At the rev-vdW-DF2 level, trigonal ordered WS0.5Se1.5 [P3m1] ((0001) in-plane biaxial strain of -2.4%) shows an out-of-plane strain ε⊥ for the (0001) orientation of 1.097 %.

At the GGA-PBEsol level, rhombohedral SnCdSSe [R3m] shows an atomic volume of 30.0 Å^3/atom.

According to WC, tetragonal NbZrN2 [P4/mmm] (remark: doubtful: the k-mesh, or the interpolation on it, may be too coarse) has a density of electronic states g(E) within roughly 0.2 eV on either side of the Fermi level of 0.446 states/eV per atom and a Fermi velocity averaged over the Fermi surface of 8.208 10⁵ m/s.

At the GGA-PBEsol level, cubic Lu2Si2O7 [Fd-3m] (lattice fixed to that of Lu2Ti2O7) shows an average nearest-neighbor distance of 1.972 angstrom and an average distance from the Si site to its 6 nearest neighbors of 1.902 angstrom.

At the r²SCAN level, rhombohedral HfSiC2 [R3m] (remark: doubtful) shows a directionally averaged hole effective mass (harmonic mean) of 1.374 m₀.

At the GGA-PBEsol level, NiSi2 [Fm-3m] (+2.4% biaxial strain in the (001) plane) shows a density of electronic states g(E) within roughly 0.2 eV on either side of the Fermi level of 0.305 states/eV per atom and a Fermi velocity averaged over the Fermi surface of 6.781 10⁵ m/s.

According to PBEsol+D3(BJ), γ-Sn3N4 (remark: doubtful: it includes the strain energy of another functional's geometry) has a relative total energy (I-43d phase taken as zero) of -179.4 meV atom⁻¹.

At the GGA-PBE level, rhombohedral IrCo3GeSi3 [R3] (uniaxially strained by +3% along [11-20], zero transverse strain) shows a computed VBM–CBM gap of 0.00 eV.

At the PBE+D3(BJ) level, trigonal Mg3H4O5 [P-3m1] (uniaxially strained by +0.8% along [1-100]) shows an electron band mass of 0.42 m₀.

At the r2SCAN+D3(BJ) level, TiSiO4 [P2] (+3% uniaxial strain along [001]) shows an energy difference ΔE with respect to the unstrained lattice of 1.699 meV atom⁻¹ and a uniaxial stress (tension positive) of 1.328 GPa.

According to GGA-PBEsol, cubic MgCdGa4O8 [F-43m] has a Voigt–Reuss–Hill shear modulus of 64.56 GPa, a modulus of elasticity (Hill average) of 172.3 GPa, a second-order elastic constant C11 of 222.7 GPa, a second-order elastic constant C12 of 149.1 GPa and a second-order elastic constant C44 of 94.04 GPa.

According to GGA-PBEsol, Lu2Ge2O5 [P-3m1] (at 2 GPa) has a directionally averaged hole effective mass (harmonic mean) of 1.476 m₀.